A (113̄) slab of SrLaMnSbO₆ in Pc was studied in r2SCAN meta-GGA, where its E_surf equals 0.9 J/m^2.
Within r2SCAN meta-GGA, the (110) surface of L12 NbRu3 in Pm-3m is found to have an E_surf of 2.7 J/m^2.
Within r²SCAN+rVV10, CaLaGa3OS6 in P21 is found to have a net magnetization of 0.0 μB per atom.
Within DD-r²SCANH with spin-orbit coupling, stannite CuZn₂GaSe₄ in I4̄2m is found to have a bandgap difference (lowest direct − fundamental, DD-r2SCANH) of 0.00 eV.
Ti₂NbSb in P4/mmm was studied in DFT (PBEsol), where its theoretical density equals 7.33 g/cm3, its formation energy with respect to competing phases equals 10 meV per atom and its N(EF) equals 0.78 per eV per atom.
Within Meep, on r²SCAN, Er₃Pt in Pnma is found to have a polarization extinction ratio (PER) of the wire grid at 365 nm of 18.6 dB and an optical transmission through the wire-grid polarizer (WGP) at 365 nm of 63 %.
Within r²SCAN+rVV10, Cu₂BeSiS₄ in I4̄ is found to have a calculated band gap of 2.1 eV.
Ti₂Si₂O₇ in C2/m was studied in hybrid HSE06, at 300 K with vibrations, where its vibrationally corrected HSE06 volume V at T = 300 K equals 11.09 Å3/atom.
Sr₂NbO₄ in I4/mmm was studied in r²SCAN, for the best-conducting or the mean polarisation, where its lowest plasmon energy (best-conducting or mean polarization) equals 1.73 eV.
Ga3SiCN3 in Pm was studied in r²SCAN+rVV10, where its calculated band gap equals 3.0 eV.
Within DFT (PBEsol), Mn₃ZnN in Pm3̄m is found to have a theoretical density of 7.67 g/cm3, a formation energy with respect to competing phases of 6 meV per atom and a N(EF) of 0.68 per eV per atom.
Within r²SCAN+rVV10, a (100) slab of ordered Hg₀.₇₅Cd₀.₂₅Te in P4̄3m is found to have an E_surf of 0.2 J/m^2.